Calculated properties

Calculations on GaAlSbBi in P3m1 (under +0.75% of biaxial strain in the (0001) plane (on the ordered crystal's own axes)) with LDA yield a calculated HOMO-LUMO gap of 0.000 eV.

With PBEsol+D3(BJ), we obtain for a neutral Ga vacancy defect (site 2 of 3) in monoclinic Ga3Al2Sb5 in #8 (supercell size: 30 atoms) a calculated HOMO-LUMO gap of 0.000 eV.

With PBE, we obtain for a substitutional Cu impurity at the Sn site in cubic SnTe (site fraction 1/16) a calculated HOMO-LUMO gap of 0.000 eV.

Calculations on a neutral As vacancy defect (next to 4 Ga) in rhombohedral GaAlAs2 in #160 (supercell size: 32 atoms) with LDA yield a calculated HOMO-LUMO gap of 0.000 eV.

With PBE+D3(BJ), we obtain for In3GaTeSe3 in P3m1 a calculated HOMO-LUMO gap of 0.071 eV.

Calculations on a substitutional Sn impurity at the In site (site 1 of 3) in triclinic In3Ga2AlSb6 in #1 (site fraction 1/6) with PBEsol+D3(BJ) yield a calculated HOMO-LUMO gap of 0.000 eV.

Calculations on trigonal SiGe in #164 ((0001) biaxial strain, ε_∥ = -1.2%) with PBEsol yield a calculated HOMO-LUMO gap of 0.075 eV.

With HSE06+D3(BJ), we obtain for a substitutional Al impurity at the Ge site (site 2 of 3) in monoclinic Ge3Si3N8 in #6 (site fraction 1/6) a calculated HOMO-LUMO gap of 0.000 eV.

With PBE, we obtain for a substitutional Ti impurity at the Ta site (site 3 of 4) in triclinic TaNbSb2 in #1 (12.5% Ti-doped) a calculated HOMO-LUMO gap of 0.000 eV.

Calculations on Pb substituting for In in wurtzite InN in P63mc (25% Pb) with LDA yield a calculated HOMO-LUMO gap of 0.000 eV.

With HSE03, we obtain for rhombohedral graphite (C) in R-3m (under -0.75% of biaxial strain in the (0001) plane) a calculated HOMO-LUMO gap of 0.046 eV.

With PBE, we obtain for a neutral Ga vacancy defect (site 1 of 3) in orthorhombic Ga3Al3NAs5 in #25 (supercell size: 24 atoms) (remark: doubtful: the moment doesn't fit the electron count, so bands are partly filled on this k-mesh) a calculated HOMO-LUMO gap of 0.000 eV.

With PBE, we obtain for In substituting for Si in HfSiC2 in R3m (14.3% In) a calculated HOMO-LUMO gap of 0.000 eV.

Calculations on a substitutional Bi impurity at the Zr site (site 2 of 2) in orthorhombic Zr3SiO8 in #65 (site fraction 1/6) with r2SCAN yield a calculated HOMO-LUMO gap of 0.000 eV.

With PBEsol, we obtain for a substitutional P impurity at the As site (site 5 of 6) in monoclinic In5AlAs6 in #8 (site fraction 1/18) a calculated HOMO-LUMO gap of 0.000 eV.

Calculations on neutral Te on the Sn site in a sheet of SnSb2Te4 (supercell size: 28 atoms) with PBEsol yield a calculated HOMO-LUMO gap of 0.000 eV.

Calculations on P substituting for S in Sn3S2Se4 in P-3m1 (25% P) with vdW-DF-C09 yield a calculated HOMO-LUMO gap of 0.000 eV.

Calculations on Te substituting for Cl (site 2 of 2) in Mg4AsCl5 in P31m (1 in 15) with PBE0@PBE yield a calculated HOMO-LUMO gap of 2.249 eV, a total spin moment m_s of the cell of 1 μ_B and a maximum local spin moment of 0.344 μ_B.

With r2SCAN0, we obtain for a neutral O vacancy defect (site 1 of 6) in tetragonal Pb3ZrTi2O9 in #99 (supercell size: 30 atoms) a calculated HOMO-LUMO gap of 2.531 eV.

Calculations on a substitutional N impurity at the O site in corundum-type In2O3 in #167 (16.7% N-doped) with LDA yield a calculated HOMO-LUMO gap of 0.000 eV.

Calculations on a substitutional Pb impurity at the In site (site 2 of 2) in monoclinic In2Ga3Sb5 in #8 (site fraction 1/6) with PBE+D3(BJ) yield a calculated HOMO-LUMO gap of 0.000 eV.

Calculations on TiSnSe4 in P3m1 with r2SCAN+rVV10 yield a calculated HOMO-LUMO gap of 0.120 eV.

With PBE0, we obtain for a substitutional Fe impurity at the Zr site in cubic BaZrO3 (25% Fe-doped) a calculated HOMO-LUMO gap of 0.000 eV, a total spin moment m_s of the cell of 4 μ_B and a maximum local spin moment of 3.893 μ_B.

Calculations on a substitutional Zn impurity at the Ga site (site 1 of 2) in trigonal Ga2AlSb3 in #156 (25% Zn-doped) with WC yield a calculated HOMO-LUMO gap of 0.000 eV.

Calculations on a neutral S vacancy defect in trigonal PtS2 in #164 (supercell size: 27 atoms) with PBE+D3(BJ) (remark: doubtful) yield a calculated HOMO-LUMO gap of 0.000 eV.

With PBE, we obtain for neutral Se on the Te site in rhombohedral Cd2SeTe in #160 (-1.2% equibiaxial strain in (0001) ∥ cubic {111}, supercell size: 28 atoms) a calculated HOMO-LUMO gap of 0.181 eV.

With HSE06@PBE, we obtain for a neutral N interstitial in GeSi5N8 in Pm (28-atom cell) a calculated HOMO-LUMO gap of 2.719 eV, a total spin moment m_s of the cell of 1 μ_B and a maximum local spin moment of 0.296 μ_B.

With r2SCANh, we obtain for a neutral Ga-on-As antisite (site 2 of 6) in In3GaAl2As6 in P3m1 (36-atom cell) (remark: doubtful: the moment doesn't fit the electron count, so bands are partly filled on this k-mesh) a calculated HOMO-LUMO gap of 0.000 eV, a total spin moment m_s of the cell of 1 μ_B and a maximum local spin moment of 0.158 μ_B.

With r2SCAN, we obtain for Ag substituting for Sn in rock-salt SnSe in Fm-3m (1 in 16) a calculated HOMO-LUMO gap of 0.000 eV.

Calculations on Bi substituting for Si in Ge4Si in I-4m2 (1 in 6) with LDA yield a calculated HOMO-LUMO gap of 0.000 eV.

With HSE06, we obtain for a substitutional I impurity at the Se site (site 1 of 3) in trigonal W2Se3Te in #164 (site fraction 1/18) a calculated HOMO-LUMO gap of 0.000 eV.

Calculations on a substitutional Pb impurity at the Sb site (site 1 of 2) in monoclinic Ge2Sb2Te5 in #8 (site fraction 1/8) with MS2 yield a calculated HOMO-LUMO gap of 0.000 eV.